First-principles data

NiAs-type PtSn (P63/mmc), (0001) surface, ending in half a plane of Pt over Sn / DFT-r2SCAN / surface formation energy: 1.73 J/m^2